DFT results

amorphous phase of InGaZnO4 (270 K/ps quench), O atom (bonded to 2 In and 1 Zn at 1.89 to 2.05 Å), defect-free, quenched sample 2; r2SCAN with semicore states (remark: such values missed their lab check; a learned potential made the glass); quadrupole coupling C_Q of ¹⁷O: 5.64 MHz